Computed values

Formula & Case & Theory & Remark & Solute segregation energy to the lowest-energy site from a substitutional site in bulk Si (negative if bound) [eV] \\
\hline
Cu substituting for Si at the Σ5 (210)[001] symmetric tilt grain boundary in diamond-cubic Si & charge state 0, single solute atom in a 0.99 nm² boundary cell & HSE & not checked against measurements & -0.97 \\